L10 HgPd, applied [100]–[001] shear of +1.5% by r²SCAN → density of states within about 0.2 eV of the Fermi level 0.259 states/eV per atom, mean Fermi velocity 10.33 10⁵ m/s, energy relative to the unstrained cell 0.827 meV/atom, shear stress 0.908 GPa
Zr2HfN (Cmc21, No. 36), (010)-plane biaxial strain: -4.5%, cell clamped out of plane by GGA-PBEsol → density of states within about 0.2 eV of the Fermi level 0.618 states/eV per atom, energy relative to the unstrained cell 80.83 meV/atom, mean in-plane stress, positive in tension -18.05 GPa
Ni2In-type FeMnGe by LAK → density of states within about 0.2 eV of the Fermi level 0.694 states/eV per atom, spin polarisation near the Fermi level -48.35 %, largest spin moment on one atom 3.652 μB
Pb2Li2YCa (P-3m1, No. 164), in the unit cell of CaYLi2Sn2 by r²SCAN → density of states within about 0.2 eV of the Fermi level 0.427 states/eV per atom
TaY2As3O (Immm, No. 71) by r²SCAN → density of states within about 0.2 eV of the Fermi level 0.100 states/eV per atom
ZnBaSb2 (P4/nmm, No. 129) by DFT-LDA → density of states within about 0.2 eV of the Fermi level 0.176 states/eV per atom
trizinc diantimonide (R-3c, No. 167) by GGA-PBEsol → density of states within about 0.2 eV of the Fermi level 0.116 states/eV per atom, energy relative to the C2/m structure 25.89 meV/atom
CuGePSe (R3m, No. 160) by HSE12 → density of states within about 0.2 eV of the Fermi level 0.012 states/eV per atom
InCuCoSb (P2/m, No. 10), in the unit cell of CoAuInSb by r²SCAN → density of states within about 0.2 eV of the Fermi level 0.609 states/eV per atom
NiTa3W2 (P4/mmm, No. 123) by r2SCAN+rVV10 → density of states within about 0.2 eV of the Fermi level 0.870 states/eV per atom
Ru3Cr (Pm-3m, No. 221) by GGA-PBEsol → density of states within about 0.2 eV of the Fermi level 1.056 states/eV per atom, mean Fermi velocity 4.466 10⁵ m/s
CuMoHf6 (Pmmm, No. 47) by rev-vdW-DF2 → density of states within about 0.2 eV of the Fermi level 1.061 states/eV per atom
Nb3ScYC4 (Cm, No. 8) by HISS → density of states within about 0.2 eV of the Fermi level 0.240 states/eV per atom
SnGaPt6 (Fm-3m, No. 225), at 12 gigapascals by GGA-PBEsol → density of states within about 0.2 eV of the Fermi level 0.460 states/eV per atom
A15 AuTa3, (111)-plane biaxial strain: -3%, cell clamped out of plane by DFT-LDA → density of states within about 0.2 eV of the Fermi level 1.374 states/eV per atom
Ga2In2Sb3As (R3m, No. 160) by HSE → density of states within about 0.2 eV of the Fermi level 0.038 states/eV per atom